LAK on r2SCAN geometries run on amorphous InGaZnO4 of low density (4.75 g/cm³), In atom (neighbours O at 2.08, 2.09, 2.11 and 2.12 Å; H at 2.00 Å; nearest metal Zn at 3.13 Å; 2.0 Å from the defect) at an O vacancy holding two H (charge +1; as two H on metals; the missing O was bonded to 2 In and 1 Ga; nearest metals Ga at 1.7 Å, In at 2.0 Å, In at 2.4 Å, Ga at 3.3 Å and Zn at 3.9 Å) (remark: a learned potential made the glass; the structure isn't a minimum in HSE06; this form is never the stable one in HSE06) finished: net s spin on the atom (in its PAW sphere) = -0.003 electrons, net p spin on the atom (in its PAW sphere) = -0.003 electrons, net d spin on the atom (in its PAW sphere) = 0.001 electrons
r2SCAN on r2SCAN+rVV10 geometries run on a-SiO2 functionalized with OH at 4.1 groups/nm², adsorbed product of the step O-Si(SiCl3)Cl2* + H2O → O-Si(SiCl3)Cl(OH)* + HCl (earlier: Si2Cl6 binds at O-H and loses Cl as HCl; SiCl3 = trichlorosilyl), coverage 0.69 per nm² (remark: one small patch, and a learned potential made the glass; the surface is metastable, as it has a lower form; the product may have lower forms) finished: shift of the vacuum level by the adsorbate (relative to the adsorbate-free surface) = 0.30 eV